HSE06 gives Pb4Cd2TeSSe4 in C2 a ΔE_f of -0.55 eV/atom.
r²SCAN predicts that the (010) facet of CaAuInGa in Cmc21 (film thickness 15.8 Å) has a γ_surf of 0.70 J/m^2.
r²SCAN predicts that a v_Sc^{×} center (site 2 of 2) in Sc2TiVO6 in R3 (40-atom host supercell) (remark: not the ground state) has a net spin magnetic moment per cell of 9 μB and a highest spin magnetic moment among all atomic sites of 1.715 μB.
r²SCAN predicts that the (101) surface of AuCuIn4 in P4/mmm (3.7 Å film) has a mean nearest-neighbour (NN) spacing of 2.685 Å, a height difference between the highest and lowest nuclei in the film of 1.534 Å and a shortest interatomic distance d_min of 2.651 Å.
HSE06 gives a thin (100)-oriented layer of Sc4TiAs5 (~8 Å thick ({310} of the parent cubic lattice), outermost Sc replaced by Lu) a density of states within about 0.2 eV of the Fermi energy of 0.287 states/eV per atom.
WC predicts that Cu8Sb in I4/mmm has a density of states within about 0.2 eV of the Fermi energy of 0.342 states/eV per atom.
r²SCAN gives the (11-20) surface of Au2AgCuIn in R3m (7.4 Å film) a γ_surf of 0.71 J/m^2.
MACE-MPA-0 (machine-learned potential) predicts that a neutral Sc vacancy in Sc2Ga2GeO8 in C2/m (26-atom cell, from the pure elements) has a formation energy E_f of 12.08 eV.